Task: estimate the DFT-LDA result for Co7Ni intermetallic in Pmm2 ((001)-plane biaxial strain: -1.5%).
Answer: magnetic moment 1.5 μB/atom

Task: estimate the CHGNet 0.3.0 (machine-learned potential) result for HfZrTi2Se8 (hafnium zirconium titanium selenide) in Pmm2 ((001)-plane biaxial strain: +2%).
Answer: strain-induced change in total energy 6.397 meV/atom and average in-plane normal stress (+ tensile, − compressive) 2.017 GPa